crystal, system, theory, remark, result
polar orthorhombic (Pca21) HfO2 with Mg on 6.25% of the cation sites and compensating vacancies on 3.12% of the O sites, "(001) film, εxx = εyy = 0%, single SQS cell (Hf30Mg2O62)", r²SCAN, not checked against measurements, unit-cell edge length a 5.220 Å; cell length b 5.035 Å; c lattice parameter 5.074 Å
zinc blende AlN co-doped with 16.7% Be and 16.7% Hf on the cation sites, "fully relaxed, single Al32Be8Hf8N48 SQS", r²SCAN, not checked against measurements, unit-cell edge length a 4.413 Å